Simulation summary

1. Ga₃Lu₅O (Fmmm, orthorhombic), neutral Vac_Ga (9-fold site), 36-atom cell, from the pure elements: r²SCAN+rVV10 E_f 2.87 eV
2. C₅Ta₃TiV (R3m, rhombohedral), neutral vanadium antisite on the Ti site, 40-atom cell, from the pure elements: r2SCAN E_f 1.30 eV
3. sodium hexafluorozirconate (P3̄1m, trigonal), neutral Oᵢ, 27-atom cell, from the pure elements: r2SCAN E_f 2.83 eV
4. Ga₅LaPd (P4/mmm, tetragonal), neutral Cᵢ, 28-atom cell, from the pure elements: OFR2 (remark: doubtful: it includes the strain energy of another functional's geometry) E_f 1.01 eV
5. Ni (Fm-3m), neutral Ni vacancy, 27-atom cell, from the pure elements: r2SCAN E_f 1.55 eV [experiment: Ni (Fm-3m): vacancy formation energy 1.81 eV]
6. silver cadmium iodide (I4̄2m, tetragonal), neutral Vac_Ag, 35-atom cell, from the pure elements: PBEsol E_f 0.86 eV
7. Ba2CuAuO4 (P4/mmm), neutral Cu interstitial, 32-atom cell, from the pure elements: r2SCAN E_f -0.45 eV
8. Mg3Au2Zn2 (Cmmm), neutral Au vacancy, 28-atom cell, from the pure elements: rev-vdW-DF2 (remark: doubtful: it includes the strain energy of another functional's geometry) E_f 1.39 eV
9. Hf₂NbS₁₀Zr₂ (P3̄m1, trigonal), neutral Vac_S (site 3 of 5), 45-atom cell, from the pure elements: PET-MAD-S 1.6 (machine-learned potential) (remark: doubtful: it includes the strain energy of another functional's geometry) E_f 3.95 eV
10. Ba₂Bi₃Ca₄F₂ (I4/mmm, tetragonal), neutral Vac_Bi (8-fold site), 33-atom cell, from the pure elements: PBEsol E_f 3.70 eV
11. FeRh₄ (I4/mmm, tetragonal), neutral Vac_Rh (next to 12 Rh), 25-atom cell, Rh-rich: r2SCAN (remark: not the ground state) E_f 1.89 eV
12. Ge4Si3 (I-4m2), neutral Si vacancy (site 1 of 3), 70-atom cell, Si-rich: SevenNet-0 (machine-learned potential) E_f 1.76 eV
13. Ag₄BaMg₂Zn (R3̄m, rhombohedral), neutral Baᵢ, 32-atom cell, from the pure elements: PET-OMAD-S (machine-learned potential) E_f 1.66 eV
14. Fe₄Pd₄Rh (I4/mmm, tetragonal), neutral Vac_Pd, 27-atom cell, from the pure elements: MACE-MPA-0 (machine-learned potential) E_f 1.69 eV
15. Ge₃Mo₁₂Pt (Pmmm, orthorhombic), neutral Vac_Ge (site 2 of 2), 32-atom cell, from the pure elements: PBEsol E_f 3.53 eV
16. AlBeGaSe₄ (I4̄, tetragonal), neutral Vac_Al, 56-atom cell, from the pure elements: MS0 (remark: doubtful: it includes the strain energy of another functional's geometry) E_f 5.17 eV
17. HgZn3Te4 (Pmm2), neutral F interstitial, 32-atom cell, from the pure elements: LDA E_f -2.18 eV
18. C₃Mo₂Zr₂ (R3m, rhombohedral), neutral Vac_Zr (6-fold site), 28-atom cell, from the pure elements: HSE06 (remark: doubtful: it includes the strain energy of another functional's geometry) E_f 4.95 eV
19. Au₃BiInSb (P2₁/m, monoclinic), neutral Vac_Bi, 24-atom cell, from the pure elements: HSE06 (remark: doubtful: it includes the strain energy of another functional's geometry) E_f 0.06 eV
20. Al₅Cu₃Ir₂ (C2/m, monoclinic), neutral Vac_Al (next to 5 Al, 4 Cu and 2 Ir), 30-atom cell, from the pure elements: PBEsol E_f 2.67 eV
21. CN₅NbTi₅ (P3m1, trigonal), neutral C_N (site 5 of 5), 48-atom cell, from the pure elements: r²SCAN-L (remark: doubtful: it includes the strain energy of another functional's geometry) E_f 1.45 eV
22. LaMg₁₀Pd₂ (P1̄, triclinic), neutral Mg_Pd, 26-atom cell, from the pure elements: r²SCAN+SOC (remark: doubtful: it includes the strain energy of another functional's geometry) E_f 1.34 eV
23. STe₂Zn₃ (C222, orthorhombic), neutral Te_Zn (next to 2 S and 2 Te), 24-atom cell, from the pure elements: r2SCAN E_f 2.39 eV
24. Pb₇SSe₄Te₂ (C2/m, monoclinic), neutral Liᵢ, 42-atom cell, from the pure elements: MACE-MPA-0 (machine-learned potential) E_f -0.91 eV